SOGGA run on Sc4AsS3 [I4/mmm] (remark: doubtful: it includes the strain energy of another functional's geometry) finished: heat of formation = -1.83 eV/atom
r2SCAN+rVV10 run on MoPt3S8 [C2/m, monoclinic] finished: heat of formation = -0.50 eV/atom